Computed values

r2SCAN meta-GGA predicts that the Ti-Sn compound Ti<sub>3</sub>Sn in Pmmn has an intraband plasma frequency of 1.89 eV, a root-mean-square Fermi velocity of 2.20 ×10⁵ m/s, a ρλ of 32.4 ×10⁻¹⁶ Ω m², a lowest plasma frequency ω<sub>p</sub> of 1.48 eV, a plasma frequency along the direction where it is highest of 2.11 eV and a ρλ along the most favorable axis of 23.9 ×10⁻¹⁶ Ω m².